First-principles data

## hexagonal TaSi2(10-10)/antiferroelectric PbZrO3(100)
r²SCAN+rVV10 results
shortest distance across the interface: 1.75 Å
dipole potential step across the interface: 0.61 eV

## trigonal Ti2O(0001)/rhombohedral RbLaS2(0001)
r²SCAN+rVV10 results
shortest distance across the interface: 2.85 Å
dipole potential step across the interface: 3.23 eV